Calculated properties

Zn2SnO4 (P4122) with Zr on 25% of the Sn sites (3.1×10²¹ cm⁻³), periodic array of neutral dopants, at the undoped r2SCAN lattice, no spin-orbit coupling / LAK on r²SCAN geometries (remark: not checked against measurements) / number of free carriers per dopant in the host's bands 0.00
Mo-site-doped 2H-MoSe$_{2}$ (P63/mmc) with an atomic ratio Fe/(Mo + Fe) of 4.17% (6.7×10²⁰ cm⁻³), bulk layered crystal, periodic neutral dopants, undoped r2SCAN+rVV10 lattice, site symmetry mm2, no SOC / LAK on r²SCAN+rVV10 geometries (remark: not checked against measurements; another form is close in energy, and other methods may prefer it; one dopant per cell can't show mixed charge states) / number of free carriers per dopant in the host's bands 0.00
O-doped GaP (F-43m, 6.25% of P sites substituted, 1.5×10²¹ cm⁻³), periodically repeated neutral dopants, lattice constants fixed at the undoped r2SCAN values, no SOC / DFT (r2SCAN) (remark: not checked against measurements; one dopant per cell can't show mixed charge states) / number of free carriers per dopant in the host's bands 0.00
3C-SiC (F-43m) with V on 6.25% of the Si sites (3.0×10²¹ cm⁻³), periodic array of neutral dopants, at the undoped r2SCAN lattice, site symmetry -42m, no spin-orbit coupling / TASK on r²SCAN geometries (remark: not checked against measurements; another form is close in energy, and other methods may prefer it; one dopant per cell can't show mixed charge states) / number of free carriers per dopant in the host's bands 0.00
InGaZnO$_{4}$:Ge (R3m, 25% substitution on the Zn site, [Ge] = 3.1×10²¹ cm⁻³), gallium and zinc occupying different crystal layers, neutral dopant superlattice, r2SCAN cell parameters of the undoped host, site symmetry m (C$_{s}$), SOC excluded / DFT (r2SCAN) (remark: not checked against measurements; the host is distorted throughout the cell; one dopant per cell can't show mixed charge states) / number of free carriers per dopant in the host's bands 0.00
InGaZnO$_{4}$:Te (R3m, 11.1% substitution on the Ga site, [Te] = 1.4×10²¹ cm⁻³), gallium and zinc occupying different crystal layers, neutral dopant superlattice, r2SCAN cell parameters of the undoped host, site symmetry m (C$_{s}$), SOC excluded / DFT (r2SCAN) (remark: not checked against measurements; another form is close in energy, and other methods may prefer it; one dopant per cell can't show mixed charge states) / number of free carriers per dopant in the host's bands 0.00
molybdenum-doped cubic-phase SrTiO$_{3}$ (Pm-3m) (Mo on 3.7% of Ti sites, 6.2×10²⁰ Mo atoms per cm³), periodic array of neutral dopants, at the undoped r2SCAN lattice, site symmetry 4/mmm, no spin-orbit coupling / TASK on r²SCAN geometries (remark: not checked against measurements; another form is close in energy, and other methods may prefer it; one dopant per cell can't show mixed charge states) / number of free carriers per dopant in the host's bands 0.00
P63mc 4H-SiC with 2.78% V occupancy of the Si sublattice (1.3×10²¹ cm⁻³), neutral dopant in a periodic supercell, quasi-cubic site with 4 C neighbors, undoped r2SCAN lattice parameters, C$_{s}$ site symmetry, without SOC / TASK on r²SCAN geometries (remark: not checked against measurements; another form is close in energy, and other methods may prefer it; one dopant per cell can't show mixed charge states) / number of free carriers per dopant in the host's bands 0.00